Computed values

compound	space group	case	theory	remark	result
TlGaTe2 (thallium gallium telluride)	I4/mcm, No. 140	elements: metals	r²SCAN	-	minimum swap energy ΔE_swap over pairs of unlike atoms 1.66 eV
Ba3N	P63/mcm	(10-10) surface	r²SCAN	on (10−10), next to Ba	N2 dissociation barrier relative to the adsorbed molecule at the r2SCAN level 2.10 eV; r2SCAN E_act for surface dissociation of N2 (gas-phase initial state) 1.12 eV; r2SCAN dissociative adsorption energy of N2 (adjacent fragments) 0.17 eV; transition-state (TS) energy for N2 splitting at the r2SCAN level 1.124 eV
K4Zr5O12 (potassium zirconium oxide)	P-3m1, No. 164	-	r²SCAN	-	electron polaron level depth (E_CBM − ε_pol) 1.12 eV; self-trapping energy of the electron polaron 0.40 eV; depth of the self-trapped electron level on Zr 1.12 eV
Cs2HgTe	Fm-3m	-	r2SCANh	-	calculated bandgap 2.57 eV